ZrO2 in non-crystalline form, reaction Zr-O + H2O → Zr-OH + H-O of one molecule with one Zr-O bond, in the pre-reactive complex formed at one typical 2.05 Å bond, where the Zr to be attacked has 6 O neighbours in the host and the leaving O binds 3 Zr at 99° and 125° to that bond by r²SCAN+rVV10 (remark: a learned potential made the glass; other bonds change too) => net Bader charge of the zirconium atom under attack 2.68 e, net Bader charge on the departing O -1.32 e, partial charge (Bader) on the molecule's O -1.32 e, Bader charge of the transferred hydrogen 0.63 e